First-principles data

ScZn2 (P6_3/mmc, no. 194) | r2SCAN | electron-phonon resistivity at 300 K 49.0 μΩ-cm
rock-salt YS (Fm-3m, no. 225) | r2SCAN | electron-phonon resistivity at 300 K 24.0 μΩ-cm
PtIn2 (Fm-3m, no. 225) | PBEsol+SOC | electron-phonon resistivity at 300 K 6.4 μΩ-cm
shandite-type Rh3Tl2S2 | r2SCAN | electron-phonon resistivity at 300 K 91.0 μΩ-cm
BaRh2Sn2 (I4/mmm, no. 139) | r2SCAN | electron-phonon resistivity at 300 K 24.0 μΩ-cm
InNbS2 (P-6m2, no. 187) | r2SCAN | electron-phonon resistivity at 300 K 71.0 μΩ-cm
Sc4Ir7Si6 (Im-3m, no. 229) | PBEsol+SOC | electron-phonon resistivity at 300 K 62.0 μΩ-cm
La2NiSb4 (P-4m2) | r2SCAN | electron-phonon resistivity at 300 K 39.0 μΩ-cm